[transition-state theory on rev-vdW-DF2//r2SCAN+rVV10] bare Cu(110), reaction C5H14NSi* → CH2* + C4H12NSi* at a full inhibitor layer of (dimethylamino)trimethylsilane (bound by SiMe3(NMe2) → SiC5H14N* + ½ H2; 1.9 per nm²), 1.08 nm² cell (remark: r2SCAN+rVV10 missed its lab check on layers' densities and losses; faster ways of decomposing weren't searched; the product can fall back, so it assumes a further step that takes 1 s; the products may lie far above their lowest places; the saddle may be that of another motion; with estimated vibrations): log10 of the site-normalized net reaction rate in s⁻¹ at 150 °C, with competing channels neglected = -13.0, log10 of the site-normalized net reaction rate in s⁻¹ at 250 °C, with competing channels neglected = -10.5, log10 of the site-normalized net reaction rate in s⁻¹ at 350 °C, with competing channels neglected = -8.8, log10 of the site-normalized net reaction rate in s⁻¹ at 450 °C, with competing channels neglected = -7.6
[transition-state theory on optB88-vdW//r2SCAN+rVV10] amorphous HfO2 film surface with an areal OH density of 6.7/nm², reaction O-H* + HfCl4 → O-HfCl3* + HCl at a full inhibitor layer of benzotriazole (bound by benzotriazole + OH* → C6H4N3* + H2O; 4.2 per nm²), less one molecule per cell,, in-plane cell area 1.19 nm², pressure of the gas 10 Pa (remark: not checked against measurements; an unconfirmed saddle; one patch of a glass that a learned potential made; with estimated vibrations): log10 of the site-normalized net reaction rate in s⁻¹ at 150 °C, with competing channels neglected = -0.8, log10 of the site-normalized net reaction rate in s⁻¹ at 250 °C, with competing channels neglected = -1.0, log10 of the site-normalized net reaction rate in s⁻¹ at 350 °C, with competing channels neglected = -1.1
[transition-state theory on optB88-vdW//r2SCAN+rVV10] bare W(110), reaction [C2H5O]* + MoO2Cl2 → Cl* + [C2H5O]MoO2Cl* at a full inhibitor layer of ethanol (bound by EtOH → C2H5O* + ½ H2; 6.7 per nm²), less one molecule per cell,, 1.48 nm² cell, gas at 10 Pa (remark: not checked against measurements; from a constrained structure, not a true saddle; other bonds change too; the adsorbed precursor is ionized, so this holds only at about one per cell; the reference layer relaxed to a lower form; the top may be a constrained point on the way into the layer; with estimated vibrations): log10 of the site-normalized net reaction rate in s⁻¹ at 250 °C, with competing channels neglected = 1.2, log10 of the site-normalized net reaction rate in s⁻¹ at 400 °C, with competing channels neglected = 0.8, log10 of the site-normalized net reaction rate in s⁻¹ at 550 °C, with competing channels neglected = 0.6
[transition-state theory on r2SCAN+rVV10] clean c-TaN(100), distorted, reaction MoCl5 → MoCl4* + Cl* at a full inhibitor layer of butylphosphonic acid (bound by BuPO3H2 → PC4H10O3* + ½ H2; 5.2 per nm²), in-plane cell area 1.54 nm², pressure of the gas 10 Pa (remark: not checked against measurements; a structure isn't fully relaxed; each molecule is taken to wait as the bound ion; from a constrained structure, not a true saddle; its electronic state is in doubt; the adsorbed precursor is ionized, so this holds only at about one per cell; the final products' energy is unknown; the ideal slab's distortion is peculiar to this cell; with estimated vibrations): log10 of the site-normalized net reaction rate in s⁻¹ at 250 °C, with competing channels neglected = -41.7, log10 of the site-normalized net reaction rate in s⁻¹ at 400 °C, with competing channels neglected = -30.1, log10 of the site-normalized net reaction rate in s⁻¹ at 550 °C, with competing channels neglected = -23.1
[transition-state theory on rev-vdW-DF2//r2SCAN+rVV10] Mo (110), bare, reaction MoO2Cl2 → MoO2Cl* + Cl* at a full inhibitor layer of (dimethylamino)dimethyl(octyl)silane (bound by SiMe2(nOct)(NMe2) → SiC12H28N* + ½ H2; 2.6 per nm²), in-plane cell area 1.54 nm², pressure of the gas 10 Pa (remark: not checked against measurements; from a constrained structure, not a true saddle; other bonds change too; the adsorbed precursor is ionized, so this holds only at about one per cell; the inhibitors move aside, over an unknown barrier; the top may be a constrained point on the way into the layer; with estimated vibrations): log10 of the site-normalized net reaction rate in s⁻¹ at 250 °C, with competing channels neglected = -7.3, log10 of the site-normalized net reaction rate in s⁻¹ at 400 °C, with competing channels neglected = -5.8, log10 of the site-normalized net reaction rate in s⁻¹ at 550 °C, with competing channels neglected = -4.8
[transition-state theory on r2SCAN+rVV10] bare (100) face of TiN, reaction Ru(tmm)(CO)3 → Ru(tmm)(CO)2* + CO* (Ru(tmm)(CO)3 = tricarbonyl(trimethylenemethane)ruthenium) at a full inhibitor layer of butanoic acid (bound by nPrCOOH → C4H7O2* + ½ H2; 5.6 per nm²), less one molecule per cell,, in-plane cell area 1.78 nm², pressure of the gas 10 Pa (remark: not checked against measurements; a higher saddle may lie on the way; from a constrained structure, not a true saddle; its electronic state is in doubt; with estimated vibrations): log10 of the site-normalized net reaction rate in s⁻¹ at 150 °C, with competing channels neglected = -26.8, log10 of the site-normalized net reaction rate in s⁻¹ at 250 °C, with competing channels neglected = -22.1, log10 of the site-normalized net reaction rate in s⁻¹ at 350 °C, with competing channels neglected = -19.0
[transition-state theory on optB88-vdW//r2SCAN+rVV10] bare Ir(111), reaction Hf(NMe2)4 → C8H23HfN4* + H* (by C-H scission; Hf(NMe2)4 = tetrakis(dimethylamido)hafnium), 1.02 nm² cell, gas at 10 Pa (remark: r2SCAN+rVV10 missed its lab check on sticking probabilities; assumes that the H is carried off; crowded by its periodic images): log10 of the site-normalized net reaction rate in s⁻¹ at 150 °C, with competing channels neglected = 1.8, log10 of the site-normalized net reaction rate in s⁻¹ at 250 °C, with competing channels neglected = 3.7, log10 of the site-normalized net reaction rate in s⁻¹ at 350 °C, with competing channels neglected = 4.0, log10 of the site-normalized net reaction rate in s⁻¹ at 450 °C, with competing channels neglected = 4.0
[transition-state theory on r2SCAN+rVV10] methylated amorphous SiO2 (a model of SiOCH), with 2.8 Si-CH3 and 1.4 OH per nm², carrying the product of O-H* + Ru(EtCp)(NC4H4) → O-Ru(EtCp)* + pyrrole, reaction Ru(EtCp)* + H2 → RuH(EtCp)* + H* (with that H on an atom that held the fragment), in-plane cell area 1.45 nm², pressure of the gas 10 Pa (remark: not checked against measurements; one patch of a glass that a learned potential made; the product can fall back, so it assumes a further step that takes 1 s; the reference surface relaxed to a lower form; the slab may have a lower form): log10 of the site-normalized net reaction rate in s⁻¹ at 150 °C, with competing channels neglected = -16.3, log10 of the site-normalized net reaction rate in s⁻¹ at 250 °C, with competing channels neglected = -15.2, log10 of the site-normalized net reaction rate in s⁻¹ at 350 °C, with competing channels neglected = -14.4, log10 of the site-normalized net reaction rate in s⁻¹ at 450 °C, with competing channels neglected = -13.8
[transition-state theory on rev-vdW-DF2//r2SCAN+rVV10] bare Rh(111), reaction Ru(EtCp)2 → Ru(EtCp)* + EtCp* (Ru(EtCp)2 = bis(ethylcyclopentadienyl)ruthenium) at a full inhibitor layer of butanethiol (bound by BuSH → C4H9S* + ½ H2; 7.0 per nm²), less one molecule per cell,, 0.99 nm² cell, gas at 10 Pa (remark: not checked against measurements; a surface atom is drawn up, over an unknown barrier; from a constrained structure, not a true saddle; its electronic state is in doubt; r2SCAN+rVV10's magnetism here may be an artefact; the final products' energy is unknown; the reference layer relaxed to a lower form; with estimated vibrations): log10 of the site-normalized net reaction rate in s⁻¹ at 150 °C, with competing channels neglected = -61.3, log10 of the site-normalized net reaction rate in s⁻¹ at 250 °C, with competing channels neglected = -49.8, log10 of the site-normalized net reaction rate in s⁻¹ at 350 °C, with competing channels neglected = -42.0
[transition-state theory on HSE06-D3(BJ)//r2SCAN+rVV10] amorphous Ta2O5 with adsorbed O-Mo(PhEt)(PhEt·H)* (OH density 4.7 per nm²) from the addition of bis(ethylbenzene)molybdenum to O-H* with no gas-phase byproduct, reaction Mo(PhEt)(PhEt·H)* + H2 → MoH(PhEt)(PhEt·H)* + H* (with that H on an atom that held the fragment), in-plane cell area 1.27 nm², pressure of the gas 10 Pa (remark: not checked against measurements; a higher saddle may lie on the way; a lower path may exist; includes a rearrangement of the surface; its electronic state is in doubt; one patch of a glass that a learned potential made; the adsorbed and transition states count from slightly different forms of the surface; the precursor's own reaction is doubtful; the product can fall back, so it assumes a further step that takes 1 s; the reference surface isn't in its lowest form; the slab has a lower form; the surface rearranged as it relaxed; with estimated vibrations): log10 of the site-normalized net reaction rate in s⁻¹ at 150 °C, with competing channels neglected = -19.6, log10 of the site-normalized net reaction rate in s⁻¹ at 250 °C, with competing channels neglected = -17.5, log10 of the site-normalized net reaction rate in s⁻¹ at 350 °C, with competing channels neglected = -16.1, log10 of the site-normalized net reaction rate in s⁻¹ at 450 °C, with competing channels neglected = -15.1
[transition-state theory on rev-vdW-DF2//r2SCAN+rVV10] Ru (0001), bare, reaction [C4H10O3Si]* + Ru(tmm)(CO)3 → [C4H10O3Si]Ru(tmm)(CO)2* + CO (Ru(tmm)(CO)3 = tricarbonyl(trimethylenemethane)ruthenium) at a full inhibitor layer of butyltrihydroxysilane (bound by Si(nBu)(OH)3 → SiC4H11O3* + ½ H2; 5.1 per nm²), less one molecule per cell,, in-plane cell area 1.57 nm², pressure of the gas 10 Pa (remark: not checked against measurements; the reference layer relaxed to a lower form; with estimated vibrations): log10 of the site-normalized net reaction rate in s⁻¹ at 150 °C, with competing channels neglected = -25.3, log10 of the site-normalized net reaction rate in s⁻¹ at 250 °C, with competing channels neglected = -20.7, log10 of the site-normalized net reaction rate in s⁻¹ at 350 °C, with competing channels neglected = -17.5
[transition-state theory on rev-vdW-DF2//r2SCAN+rVV10] amorphous WO3 with 4.1 OH per nm² (a model of tungsten's native oxide), carrying the product of Ru(PhEt)(Et-chd) → Ru(PhEt)* + Et-chd, reaction Ru(PhEt)* + H2 → Ru(H2)* + PhEt, 1.46 nm² cell, gas at 10 Pa (remark: not checked against measurements; a lower path may exist; a spin crossing wasn't calculated; its electronic state is in doubt; one patch of a glass that a learned potential made; the adsorbed product is no minimum; the precursor's own reaction is doubtful; the products lie above the transition state; the saddle covers only an earlier part of the step): log10 of the site-normalized net reaction rate in s⁻¹ at 150 °C, with competing channels neglected = -17.4, log10 of the site-normalized net reaction rate in s⁻¹ at 250 °C, with competing channels neglected = -12.5, log10 of the site-normalized net reaction rate in s⁻¹ at 350 °C, with competing channels neglected = -9.2, log10 of the site-normalized net reaction rate in s⁻¹ at 450 °C, with competing channels neglected = -6.8
[transition-state theory on optB88-vdW//r2SCAN+rVV10] β-Si3N4(0001) with 6.0 OH and 6.0 NH per nm², carrying the product of O-H* + Mo(PhEt)2 → O-Mo(PhEt)(PhEt·H)*, reaction Mo(PhEt)(PhEt·H)* + H2 → Mo(PhEt·H)(H2)* + PhEt (with the co-reactant's H-H bond parted), in-plane cell area 1.50 nm², pressure of the gas 10 Pa (remark: not checked against measurements; a lower path may exist; from a constrained structure, not a true saddle; the adsorbed product is no minimum; the products lie above the transition state; the reference surface relaxed to a lower form; the slab has a lower form; the surface rearranged as it relaxed; with estimated vibrations): log10 of the site-normalized net reaction rate in s⁻¹ at 150 °C, with competing channels neglected = -9.8, log10 of the site-normalized net reaction rate in s⁻¹ at 250 °C, with competing channels neglected = -7.3, log10 of the site-normalized net reaction rate in s⁻¹ at 350 °C, with competing channels neglected = -5.7, log10 of the site-normalized net reaction rate in s⁻¹ at 450 °C, with competing channels neglected = -4.5
[transition-state theory on HSE06-D3(BJ)//r2SCAN+rVV10] amorphous Al2O3 with 7.2 OH per nm², reaction C10H23OSi* + H2 → C10H24OSi + H* at a full inhibitor layer of (dimethylamino)dimethyl(octyl)silane (bound by SiMe2(nOct)(NMe2) + H* → SiC10H23* + C2H7N; 2.7 per nm²), 1.11 nm² cell, gas at 10 Pa (remark: r2SCAN+rVV10 missed its lab check on layers' densities and losses; crowded by its periodic images; includes a surface proton's move; one patch of a glass that a learned potential made; the loss may only thin the layer; the slab has a lower form): log10 of the site-normalized net reaction rate in s⁻¹ at 150 °C, with competing channels neglected = -19.7, log10 of the site-normalized net reaction rate in s⁻¹ at 250 °C, with competing channels neglected = -14.0, log10 of the site-normalized net reaction rate in s⁻¹ at 350 °C, with competing channels neglected = -11.1, log10 of the site-normalized net reaction rate in s⁻¹ at 450 °C, with competing channels neglected = -9.2
[transition-state theory on r2SCAN+rVV10] amorphous MoO3 with 4.1 OH per nm² (a model of molybdenum's native oxide), reaction Mo(C6H6)2 → Mo(C6H6)* + C6H6, 1.46 nm² cell, gas at 10 Pa (remark: this method missed its lab check on sticking probabilities; a higher saddle may lie on the way; a lower path may exist; a structure isn't fully relaxed; from a constrained structure, not a true saddle; its electronic state is in doubt; one patch of a glass that a learned potential made; other bonds change too; the path was followed in a higher electronic state; with estimated vibrations): log10 of the site-normalized net reaction rate in s⁻¹ at 150 °C, with competing channels neglected = 0.3, log10 of the site-normalized net reaction rate in s⁻¹ at 250 °C, with competing channels neglected = 3.0, log10 of the site-normalized net reaction rate in s⁻¹ at 350 °C, with competing channels neglected = 4.1, log10 of the site-normalized net reaction rate in s⁻¹ at 450 °C, with competing channels neglected = 4.1
[transition-state theory on rev-vdW-DF2//r2SCAN+rVV10] hydroxylated wurtzite ZnO(0001), with 5.6 bridging OH per nm², reaction Ru(EtCp)2 → Ru(EtCp)* + EtCp* (Ru(EtCp)2 = bis(ethylcyclopentadienyl)ruthenium) at a full inhibitor layer of aniline (bound by aniline + OH* → C6H6N* + H2O; 4.9 per nm²), less one molecule per cell,, 1.44 nm² cell, gas at 10 Pa (remark: not checked against measurements; a structure isn't fully relaxed; a surface atom is drawn up, over an unknown barrier; from a constrained structure, not a true saddle; the final products' energy is unknown; the polar slab has an unscreened field; with estimated vibrations): log10 of the site-normalized net reaction rate in s⁻¹ at 150 °C, with competing channels neglected = -98.4, log10 of the site-normalized net reaction rate in s⁻¹ at 250 °C, with competing channels neglected = -79.8, log10 of the site-normalized net reaction rate in s⁻¹ at 350 °C, with competing channels neglected = -67.1